Computed values

Within rigid-ion Morse (force field), BaCu2O2 in #141 ([100]–[001] shear strain: +4.5%) is found to have an energy relative to the unstrained cell of 1.531 meV/atom and a shear stress of 0.682 GPa.

Within PET-OMat-S (machine-learned potential), cadmium carbodiimide in #166 ([0001]–[11-20] shear strain: +3%) is found to have an energy relative to the unstrained cell of 0.696 meV/atom and a shear stress of 0.515 GPa.

Sn3Pb2Si3 in #156 (under biaxial strain of +1% in the (10-10) plane) was studied in PBEsol+D3(BJ), where its energy relative to the unstrained cell equals 1.842 meV/atom.

Li2TlAsI6 in #148 (uniaxial [0001] strain of +2%, laterally clamped) was studied in WC, where its energy relative to the unstrained cell equals 0.635 meV/atom and its uniaxial stress, positive in tension equals 0.300 GPa.

Within PBEsol, Cd2HgS2Te in Imm2 (+3% biaxial strain in the (010) plane) is found to have an energy relative to the unstrained cell of 12.55 meV/atom and a mean in-plane stress, positive in tension of 2.414 GPa.

Within optB88-vdW, WMo2S2Se4 in #8 (uniaxial [010] strain of +2.4%, laterally clamped) is found to have an energy relative to the unstrained cell of 6.464 meV/atom and a uniaxial stress, positive in tension of 4.108 GPa.

ScGaAl2N4 in #111 (under biaxial strain of +1% in the (001) plane) was studied in r2SCAN+rVV10, where its energy relative to the unstrained cell equals 1.436 meV/atom and its mean in-plane stress, positive in tension equals 2.054 GPa.

Within LDA, Si4C3Ge in #121 (+0.8% axial strain in the [001] direction) is found to have an energy relative to the unstrained cell of 0.466 meV/atom and a uniaxial stress, positive in tension of 1.816 GPa.